First-principles data

Compound, Space group, Case, Functional, Remark, Enthalpy of dissolution of the solute from its elemental form [eV]
Cu3Al, Pmmn, dilute Sn solute, r²SCAN, it replaces Al; with a chemical potential of -0.69 eV for the replaced atom, 0.51